[HSE06] luzonite-type Ga3AlAs4, tin at the arsenic position, alloy with an ordered atomic arrangement: minimum Sn–Ga interatomic distance in charge state +1 = 2.59 Å, displacement of Sn from the lattice site in charge state +1 = 0.06 Å, minimum Sn–Ga interatomic distance in charge state 0 = 2.56 Å, displacement of Sn from the lattice site in charge state 0 = 0.09 Å